{"formula": "the gas-phase dissociative electron attachment e⁻ + SnH3(SH) → SnH3⁻ + SH", "xc": "ωB97M-V//ωB97X-D3(BJ)", "remark": "not checked against measurements", "thermochemical threshold at 0 K [eV]": 1.24}
{"formula": "appearance of F⁺ from gaseous RhFCl2 under electron impact (co-products: RhCl2 + 2 e⁻)", "xc": "B2GP-PLYP-D3(BJ)//ωB97X-D3(BJ)", "remark": "not checked against measurements", "thermochemical threshold at 0 K [eV]": 20.28}
{"formula": "Mn(OH)⁻ + OH channel of dissociative attachment to Mn(OH)2 in the gas phase", "xc": "ωB97M-V//ωB97X-D3(BJ)", "remark": "not checked against measurements", "thermochemical threshold at 0 K [eV]": 3.29}
{"formula": "the gas-phase dissociative ionization e⁻ + CuCl(C2H4) → Cu(C2H4) + Cl⁺ + 2 e⁻", "xc": "ωB97M-V//ωB97X-D3(BJ)", "remark": "not checked against measurements", "thermochemical threshold at 0 K [eV]": 18.13}
{"formula": "appearance of F⁺ from gaseous CF3COF under electron impact (co-products: CF3CO + 2 e⁻)", "case": "parent molecule: trifluoroacetyl fluoride", "xc": "CCSD(T)//ωB97X-D3(BJ)", "thermochemical threshold at 0 K [eV]": 22.38}
{"formula": "ZrF(OH)2⁻ + OH channel of dissociative attachment to ZrF(OH)3 in the gas phase", "xc": "r2SCAN-D4//ωB97X-D3(BJ)", "remark": "not checked against measurements", "thermochemical threshold at 0 K [eV]": 4.93}
{"formula": "gas-phase negative ion formation via e⁻ + PCl2 → PCl + Cl⁻", "xc": "B2GP-PLYP-D3(BJ)//ωB97X-D3(BJ)", "remark": "not checked against measurements", "thermochemical threshold at 0 K [eV]": -0.27}
{"formula": "fragmentation of gaseous Co(SiCl3)(CO)2 into Co(CO)2 and SiCl3⁻ upon electron capture", "xc": "ωB97M-V//ωB97X-D3(BJ)", "remark": "not checked against measurements; the double hybrid and the other functionals disagree; a ground state's spin is unsure", "thermochemical threshold at 0 K [eV]": -0.72}
{"formula": "gas-phase dissociative ionization e⁻ + GeCl2(NHMe2) → GeCl(NHMe2)⁺ + Cl + 2 e⁻", "xc": "PBE0-D3(BJ)//ωB97X-D3(BJ)", "remark": "not checked against measurements", "thermochemical threshold at 0 K [eV]": 10.23}
{"formula": "the gas-phase ion-pair formation e⁻ + GeHFCl2 → GeFCl2⁺ + H⁻ + e⁻", "xc": "CCSD(T)//ωB97X-D3(BJ)", "remark": "not checked against measurements", "thermochemical threshold at 0 K [eV]": 11.60}
{"formula": "gas-phase dissociative electron attachment e⁻ + HfCl(NMe2)3 → HfCl(NMe2)2 + NMe2⁻", "xc": "B2GP-PLYP-D3(BJ)//ωB97X-D3(BJ)", "remark": "not checked against measurements", "thermochemical threshold at 0 K [eV]": 3.83}
{"formula": "gas-phase electron–RuHCl3 collision process yielding the RuCl3⁺ fragment ion, a neutral H atom and 2 free electrons", "xc": "B2GP-PLYP-D3(BJ)//ωB97X-D3(BJ)", "remark": "not checked against measurements; a ground state's spin is unsure", "thermochemical threshold at 0 K [eV]": 11.71}